α-cristobalite-type BeF$_2$ was studied in r²SCAN, where its m$_n$* parallel to the (001) plane equals 0.68 mₑ and its electron effective mass along [001] equals 0.67 mₑ. Within r²SCAN, Ra$_2$MgF$_6$ in #139 is found to have a volume per atom of 15.8 Å3/atom. Within r²SCAN, Rh$_2$AgZn$_3$ in #65 is found to have a DOS at the Fermi level of 0.14 per eV per atom. Within r²SCAN, alpha-Hf$_2$O(PO$_4$)$_2$ in #12 is found to have an effective mass of holes in the b direction of 1.8 mₑ, a hole mass 6° off the a-axis of 9.8 mₑ and a hole effective mass at 6° from the normal to the ab plane of 18 mₑ. Within r²SCAN, YFe$_3$ in #166 is found to have an Y 4d PDOS per atom integrated over occupied states of 2.3, a normalized first moment of the occupied Y 4d projected density of states about E$_F$ of -1.86 eV, a Fe 3d PDOS per atom integrated over occupied states of 6.8 and a normalized first moment of the occupied Fe 3d projected density of states about E$_F$ of -2.24 eV. Within HSE, KNaTeCl6 in P312 is found to have a calculated E$_g$ of 3.82 eV. Within r²SCAN, Pd$_5$BiAs in #123 is found to have a Pd 4d PDOS per atom integrated over occupied states of 9.3, a normalized first moment of the occupied Pd 4d projected density of states about E$_F$ of -3.12 eV, a Bi 6s PDOS per atom integrated over occupied states of 1.7, a normalized first moment of the occupied Bi 6s projected density of states about E$_F$ of -11.35 eV, a Bi 6p PDOS per atom integrated over occupied states of 3.1 and a normalized first moment of the occupied Bi 6p projected density of states about E$_F$ of -4.24 eV. AgBSe2 in C2/m was studied in r²SCAN+rVV10, where its bulk/shear modulus ratio equals 2.30, its longitudinal sound velocity equals 2.46 km s⁻¹, its transverse wave speed c$_T$ equals 1.29 km s⁻¹, its v$_m$ equals 1.44 km s⁻¹, its characteristic Debye temperature Θ equals 149 K and its κ$_{min}$ equals 0.34 W/(m·K). Within r²SCAN, Sc6PtZn3 in P21/m is found to have a net magnetization of 0.08 Bohr magnetons per atom. TiFeRuSi in #216 was studied in r²SCAN, where its mean atoms-in-molecules (AIM) charge on Ti equals 1.41 e, its mean atoms-in-molecules (AIM) charge on Fe equals -0.33 e, its mean atoms-in-molecules (AIM) charge on Ru equals -1.17 e and its mean atoms-in-molecules (AIM) charge on Si equals 0.09 e. PuI$_3$Br in #74 was studied in r²SCAN+rVV10, where its NN Pu–Br separation equals 2.85 Å and its NN Pu–I separation equals 2.90 Å. ScMgZr$_2$O in #123 was studied in r²SCAN, where its CIELAB lightness equals 76, its CIELAB a* equals 1, its colour coordinate b* equals 0.00 and its C* value in CIELAB color space equals 1.